DFT results

Within r2SCAN+rVV10, tetragonal Cs₂CdSnSe₄ (space group No. 121) is found to have a theoretical band gap of 2.2 eV.
Within HSE06+D3, rhombohedral Ho₂CCl₂ (space group No. 166) (remark: 4f levels left out) is found to have a theoretical band gap of 1.6 eV.